Calculated properties

vdW-DF-cx run on SrCo2As2 (space group I4/mmm), (101) surface, 7.5 Å film finished: density of states within about 0.2 eV of the Fermi energy = 0.551 states/eV per atom, maximum spin magnetic moment on a single atom = 0.001 Bohr magnetons
PBEsol run on orthorhombic NiPtSi₂ (100) (space group Pmn2₁), 3.5 Å thick layer finished: density of states within about 0.2 eV of the Fermi energy = 0.740 states/eV per atom
optB88-vdW run on rhombohedral Sc₂SeTe₂ (space group R3̄m), free-standing 2D crystal, 3-layer finished: density of states within about 0.2 eV of the Fermi energy = 0.084 states/eV per atom
LDA run on monoclinic GaInSb₂ (010) (space group Cm), 11.4 Å thick layer (remark: doubtful) finished: density of states within about 0.2 eV of the Fermi energy = 0.424 states/eV per atom
PBE run on Au2InSnSb2 (space group R3m) finished: density of states within about 0.2 eV of the Fermi energy = 0.437 states/eV per atom
revPBE run on trigonal W₂Ta (101̄0) (space group P3̄m1), 15.8 Å thick layer finished: density of states within about 0.2 eV of the Fermi energy = 0.693 states/eV per atom
PBEsol run on SnMn₃, (0001)-oriented film, thickness ≈ 8 Å, Ti substituted for the outermost Mn finished: density of states within about 0.2 eV of the Fermi energy = 0.944 states/eV per atom, spin polarization near EF = -4.75 %, maximum spin magnetic moment on a single atom = 1.774 Bohr magnetons
PBEsol run on monoclinic MoWSi₄ (space group C2/m) finished: density of states within about 0.2 eV of the Fermi energy = 0.082 states/eV per atom
PBEsol run on monoclinic Ni₂Fe₅ (100) (space group C2/m), 8.2 Å thick layer finished: density of states within about 0.2 eV of the Fermi energy = 1.133 states/eV per atom, spin polarization near EF = -41.43 %, maximum spin magnetic moment on a single atom = 2.598 Bohr magnetons
PBEsol run on cubic Sc (111) (space group Fm3̄m), 8.1 Å thick layer finished: density of states within about 0.2 eV of the Fermi energy = 2.390 states/eV per atom
r²SCAN run on alpha-ZrSi (space group Pnma), (001) surface, 10.6 Å film finished: density of states within about 0.2 eV of the Fermi energy = 0.634 states/eV per atom
r²SCAN run on tetragonal Al₂NiRu (110) (space group P4/mmm), 12.6 Å thick layer finished: density of states within about 0.2 eV of the Fermi energy = 0.429 states/eV per atom
PW91 run on monoclinic W₄Ti (001) (space group C2/m), 8.2 Å thick layer finished: density of states within about 0.2 eV of the Fermi energy = 0.973 states/eV per atom
PBEsol run on orthorhombic CdAg₂ (space group Immm) finished: density of states within about 0.2 eV of the Fermi energy = 0.303 states/eV per atom
RPBE run on trigonal Pb₂AlCo₂ (space group P3̄m1) finished: density of states within about 0.2 eV of the Fermi energy = 0.836 states/eV per atom
PBE+D3(BJ) run on monoclinic ReMo₄S₁₀ (space group Cm), free-standing 2D crystal, 2-layer finished: density of states within about 0.2 eV of the Fermi energy = 0.370 states/eV per atom